Simulation summary

r2SCAN run on Ca3Cd2Tl [Cmmm, orthorhombic] finished: unscreened Drude plasma frequency ħω_p = 5.87 eV, minimum unscreened plasma energy over polarizations = 5.64 eV, lowest-energy plasmon = 8.99 eV, plasmonic quality factor −ε_1/ε_2 at 633 nm = 0.69, solar absorptance α_s (opaque) = 31 %, daylight transmittance of a 10 nm film = 39 %